Computed values

When Co8Ni3 (401) (space group C2/m) is calculated with DFT-r2SCAN, the surface energy is 2.52 J/m².
When CuGe24P6PdSi32 (space group P1) is calculated with DFT-r2SCAN, the formation energy per atom is 0.02 eV/atom.
When DyMnOs (space group Imma) is calculated with DFT-r2SCAN, the incompressibility is 136 GPa.
When NaMgAs (space group P4/nmm) (start: r²SCAN) is calculated with GW (G0W0@r2SCAN), the calculated E_gap is 2.33 eV.
When La3O6Sc (space group R-3) is calculated with r2SCAN+U ΔSCF, scaled to measurement, the predicted lowest Ce³⁺ 4f → 5d excitation energy is 3.03 eV.
We ran DFT-r2SCAN on Fe3MgO12Sr4 (space group Im-3m) and found that its magnetic moment is 0.51 μ_B/atom.
When O16Sn7Ti (100) (space group Immm) is calculated with DFT-r2SCAN, the surface energy is 1.25 J/m².
We ran DFT-r2SCAN on the (001) surface of Lu2BiO2 (space group I4/mmm) and found that its E_vac − EF is 5.33 eV.
We ran r2SCAN+rVV10 on the (11-23) surface of In4SnSe8 (space group R3m) and found that its surface energy is 0.37 J/m².
When C20F28MgN2 (110) (space group P-1) is calculated with r2SCAN+rVV10, the VBM depth below vacuum is 6.36 eV.
We ran G0W0@r2SCAN on Dy3NSe3 (space group Pnma) (remark: 4f levels left out) and found that its calculated Eg^QP (G₀W₀) is 2.37 eV.
We ran DFT-r2SCAN on ordered AgGa0.5Al0.5O2 (space group P2/m) (elements: metals) and found that its lowest antisite pair formation energy is -0.04 eV.
When Al3Cr4LuMg4S16 (space group P2/m) is calculated with DFT-r2SCAN, the incompressibility is 84 GPa.
When Sr3Zr2O7 (space group Ccce) is calculated with DFT-HSE06, the minimum vertical separation between the two lowest conduction bands near the CBM (HSE06, up to 5 eV) is 0.03 eV.
We ran the study of adsorption in BEEF-vdW (on RPBE's structures) on CGaZr3 (130) (space group Cmcm) (slab: large) and found that its standard deviation of the hydrogen adsorption energy over the BEEF-vdW ensemble is 0.08 eV.
We ran DFT-HSE06 on AsK3Se3 (space group P2_13) and found that its calculated min. direct gap is 3.00 eV.